Simulation summary

GeSi$_3$ (space group P$\bar{4}$m2) / PBEsol / lowest optical phonon frequency at Γ (imaginary shown as negative): 113.6 cm-1
Cd3ZnTe4 (space group P-43m) / PBE / lowest optical phonon frequency at Γ (imaginary shown as negative): 31.63 cm-1 / birefringence (n$_e$ − n$_o$): 0.000
cesium magnesium trichloride (space group R$\bar{3}$m) / SevenNet-0 (machine-learned potential) / lowest optical phonon frequency at Γ (imaginary shown as negative): 35.27 cm-1
Mg$_6$CuO$_7$ (space group R$\bar{3}$m) / MACE-MPA-0 (machine-learned potential) / lowest optical phonon frequency at Γ (imaginary shown as negative): -70.80 cm-1
MgBeSe$_4$ (space group P2$_1$/c) / PET-OMAD-S (machine-learned potential) / lowest optical phonon frequency at Γ (imaginary shown as negative): 84.75 cm-1
MgZnO$_2$ (space group P$\bar{4}$m2), +2.4% biaxial (100) strain at constant perpendicular cell length / LDA (remark: doubtful) / lowest optical phonon frequency at Γ (imaginary shown as negative): 192.7 cm-1
CdHgZn3Te5 (space group Cm) / PET-OMat-S (machine-learned potential) / lowest optical phonon frequency at Γ (imaginary shown as negative): 26.65 cm-1
lanthanum hexaboride (space group Pm$\bar{3}$m), at 8 GPa / r2SCAN / lowest optical phonon frequency at Γ (imaginary shown as negative): 208.7 cm-1
wurtzite InN (space group P63mc) / PBEsol+D3(BJ) / lowest optical phonon frequency at Γ (imaginary shown as negative): 79.80 cm-1
WNb$_2$ (space group P$\bar{3}$m1), under biaxial strain of +1% in the (0001) plane / r2SCAN / lowest optical phonon frequency at Γ (imaginary shown as negative): 141.3 cm-1
silicon carbide (space group R$\bar{3}$m), -0.8% uniaxial strain parallel to [11$\bar{2}$0] / PBE / lowest optical phonon frequency at Γ (imaginary shown as negative): 198.2 cm-1
GeSnSe$_4$, 2D sheet, biaxially strained in plane by +2.4% / PBE / lowest optical phonon frequency at Γ (imaginary shown as negative): 64.23 cm-1
alpha-zirconium, under biaxial strain of -1.2% in the (0001) plane / PBEsol / lowest optical phonon frequency at Γ (imaginary shown as negative): 63.82 cm-1
Co$_3$Pt$_4$Sn$_4$ (space group P3m1) / SevenNet-0 (machine-learned potential) / lowest optical phonon frequency at Γ (imaginary shown as negative): 19.76 cm-1
MoFeSn (space group P6$_3$/mmc) / PET-OMat-S (machine-learned potential) / lowest optical phonon frequency at Γ (imaginary shown as negative): -45.55 cm-1
CaAgScN$_2$ (space group R3m) / PET-MAD-S 1.6 (machine-learned potential) / lowest optical phonon frequency at Γ (imaginary shown as negative): 95.13 cm-1
thallium gallium sulfide, 2D sheet, at the lattice parameters of TlGaSe$_2$ / PET-OMAD-S (machine-learned potential) / lowest optical phonon frequency at Γ (imaginary shown as negative): 45.80 cm-1
InGaPSb (space group P3m1), +2.4% biaxial (0001) strain at constant perpendicular cell length / PBEsol / lowest optical phonon frequency at Γ (imaginary shown as negative): 44.68 cm-1
Rh2O3(II)-type indium sesquioxide / PBEsol / lowest optical phonon frequency at Γ (imaginary shown as negative): 92.23 cm-1
tetragonal barium titanium oxide, -1% uniaxial strain parallel to [100] / PBEsol / lowest optical phonon frequency at Γ (imaginary shown as negative): -121.2 cm-1
HfZrNb$_2$Si$_4$ (space group Pmmm) / PET-MAD-S 1.6 (machine-learned potential) / lowest optical phonon frequency at Γ (imaginary shown as negative): -115.0 cm-1
Ti$_2$Ta (space group P3m1) / PET-MAD-S 1.6 (machine-learned potential) / lowest optical phonon frequency at Γ (imaginary shown as negative): 37.43 cm-1
Sr$_3$FeIrO$_6$ (space group R$\bar{3}$c) / CHGNet 0.3.0 (machine-learned potential) / lowest optical phonon frequency at Γ (imaginary shown as negative): 69.88 cm-1
SnSi$_2$O$_6$ (space group C2), -1.5% uniaxial strain parallel to [100] / rigid-ion Morse (force field) / lowest optical phonon frequency at Γ (imaginary shown as negative): 112.8 cm-1